First-principles data

With transition-state theory on rev-vdW-DF2//r²SCAN+rVV10, we obtain for the reaction O-H* + HfCl4 → O-HfCl3* + HCl at a full inhibitor layer of butanethiol (bound by BuSH + NH2* → C4H9S* + NH3; 3.8 per nm²), less one molecule per cell, on aminated monoclinic HfO2(001), with 3.8 bridging NH2 and 3.8 bridging OH per nm² (1.06 nm² cell, gas at 10 Pa) (remark: not checked against measurements; no saddle was found; the products lie above the transition state; the slab has a lower form; with estimated vibrations) a log10 of the site-normalized net reaction rate in s⁻¹ at 150 °C, with competing channels neglected of -2.3, a log10 of the site-normalized net reaction rate in s⁻¹ at 250 °C, with competing channels neglected of 1.3 and a log10 of the site-normalized net reaction rate in s⁻¹ at 350 °C, with competing channels neglected of 3.5.